compound & space group & system & functional & work function Φ [eV] \\
\hline
Pd-Ni-Cu compound PdNiCu & No. 107 & (110) face, 5.6 Å thick layer & vdW-DF-cx & 4.81 \\
Ta2Pd & Fmmm & (110) surface, 13.8 Å film & PBEsol & 4.33 \\
ordered Hf$_{0.8}$Zr$_{0.2}$C & No. 87 & (100) face, 14.6 Å thick layer & HISS & 4.03 \\
Zr-Pd-Al compound Zr$_2$PdAl$_3$ & No. 194 & (10-10) face, 4.6 Å thick layer & HSE06 & 3.80 \\
Ca-Pd-Au-Ag compound Ca$_4$PdAu$_2$Ag & No. 166 & (11-20) face, 5.0 Å thick layer & HSE06 & 2.54 \\
TiIrO4 & - & (110) film, about 9 Å thick ({100} on the underlying tetragonal axes), with S for the outermost O & HSE12s & 6.59 \\
TaRh3 & P63/mmc & (0001) surface, 11.0 Å film & r2SCAN & 4.89 \\
C40 TaGe$_2$ & No. 181 & (0001) face, 11.2 Å thick layer & r2SCAN & 4.44 \\